DFT results

Al<sub>2</sub>Ga<sub>2</sub>AsSb<sub>3</sub> (Cm, #8), (010) face, t<sub>film</sub> = 6.4 Å
functional: HSE
surface energy per unit area: 0.63 J/m2

Zr-V-Pt compound Zr<sub>2</sub>V<sub>3</sub>Pt (P6<sub>3</sub>/mmc, #194), (10-10) face, t<sub>film</sub> = 8.8 Å
functional: WC
remark: doubtful: it includes the strain energy of another functional's geometry
surface energy per unit area: 2.68 J/m2

V-Pd compound VPd<sub>5</sub> (Cmmm, #65), (010) face, t<sub>film</sub> = 5.7 Å
functional: r²SCAN+rVV10
remark: doubtful: it includes the strain energy of another functional's geometry
surface energy per unit area: 1.83 J/m2

V-Rh-Pt compound VRh<sub>4</sub>Pt<sub>4</sub> (I4/mmm, #139), (100) face, t<sub>film</sub> = 8.1 Å
functional: GGA-PBEsol
surface energy per unit area: 2.76 J/m2

Sm-Ag-Pb compound SmAgPb (P6<sub>3</sub>mc, #186), (10-10) face, t<sub>film</sub> = 4.2 Å
functional: PBEsol+SOC
surface energy per unit area: 0.95 J/m2

ScPdNiGa (F-43m), (110) surface, 8.7 Å film
functional: GGA-PBEsol
surface energy per unit area: 1.41 J/m2

FePtPdNi (R3m), (11-20) surface, 5.3 Å film
functional: PET-OMat-S (machine-learned potential)
surface energy per unit area: 1.94 J/m2

InRbPo (Cmcm, #63), (001) face, t<sub>film</sub> = 11.0 Å
functional: PET-MAD-S 1.6 (machine-learned potential)
surface energy per unit area: 0.36 J/m2

magnesium zirconium nitride MgZr<sub>2</sub>N<sub>3</sub> (Pnma, #62), (001) face, t<sub>film</sub> = 4.8 Å
functional: r²SCAN
surface energy per unit area: 2.87 J/m2

SnGeO<sub>4</sub> (I4<sub>1</sub>md, #109), (110) face, t<sub>film</sub> = 9.2 Å
functional: SevenNet-l3i5+D3(BJ) (machine-learned potential)
surface energy per unit area: 1.15 J/m2

Y<sub>2</sub>Cu<sub>2</sub>GeSn (P3m1, #156), (11-20) face, t<sub>film</sub> = 6.5 Å
functional: LDA
remark: doubtful: it includes the strain energy of another functional's geometry
surface energy per unit area: 1.76 J/m2

Ta-Nb compound Ta<sub>7</sub>Nb (I4/mmm, #139), (100) face, t<sub>film</sub> = 4.6 Å
functional: GGA-PBEsol
surface energy per unit area: 2.59 J/m2

ScMn4P2 (P42/mnm), (001) surface, 9.1 Å film
functional: LDA
remark: doubtful: it includes the strain energy of another functional's geometry
surface energy per unit area: 3.28 J/m2

Ta3W2Mo3 (Immm), (010) surface, 9.0 Å film
functional: LDA
remark: doubtful: it includes the strain energy of another functional's geometry
surface energy per unit area: 3.43 J/m2

scandium bismuth oxide ScBi<sub>3</sub>O<sub>6</sub> (P2<sub>1</sub>/c, #14), (010) face, t<sub>film</sub> = 6.2 Å
functional: r²SCAN+rVV10
surface energy per unit area: 0.73 J/m2

Fe-Ir-Rh compound Fe<sub>2</sub>IrRh<sub>6</sub> (C2/m, #12), (100) face, t<sub>film</sub> = 12.4 Å
functional: GGA-PBEsol
surface energy per unit area: 2.64 J/m2